Calculated properties

Task: estimate the r2SCAN shifted to the HSE06 gap result for CuF6KNa (P312).
Answer: ordinary-ray index of refraction at a wavelength of 589 nm 1.88 and nc(589 nm) 1.93

Q: What does r²SCAN give for IrSe2Ti6 (P-62m)?
A: The average atomic basin volume of titanium from Bader analysis is 12.0 Å^3, the average atomic basin volume of iridium from Bader analysis is 27.0 Å^3 and the average atomic basin volume of selenium from Bader analysis is 23.2 Å^3.

Q: What does r2SCAN+rVV10 give for AsTe3 (Cmmm)?
A: The electric field gradient Vzz at As is -1.00 ×10²¹ V/m², the η of the EFG at As is 0.36, the size of the As NMR quadrupolar coupling CQ is 7.49 MHz and the highest As NQR frequency is 3.82 MHz.

Q: What does r²SCAN give for La4NPS2 (P2/m)?
A: The nearest-neighbour bond length d(La–N) is 2.73 angstrom, the nearest-neighbour bond length d(La–P) is 2.89 angstrom and the nearest-neighbour bond length d(La–S) is 2.92 angstrom.

Q: What does HSE give for CoF6In (P-1)?
A: The size of the largest magnetic moment inside any cobalt atomic sphere is 3.23 Bohr magnetons.

Task: estimate the r²SCAN result for Fe3W4 (P6/mmm).
Answer: electric field gradient Vzz at Fe 2.32 ×10²¹ V/m² and η of the EFG at Fe 0.39

Task: estimate the r2SCAN shifted to the HSE06 gap result for Ca6N5V (P63/mcm).
Answer: ordinary-ray index of refraction at a wavelength of 589 nm 2.45 and nc(589 nm) 5.14

Q: What does r²SCAN give for AuLaNiSi2 (I-4m2)?
A: The reflectance trough wavelength is 610 nm and the R_min at the reflectivity dip is 43 %.